{"compound": "SnSSe", "space_group": "No. 24", "method": "DFT-LDA", "remark": "doubtful: it includes the strain energy of another functional's geometry", "energy difference ΔE with respect to the Cc phase [meV atom⁻¹]": 1.26}
{"compound": "α-quartz SiO2", "space_group": "P3221", "method": "non-SCC DFTB (tight binding)", "energy difference ΔE with respect to the Cc phase [meV atom⁻¹]": -6.48}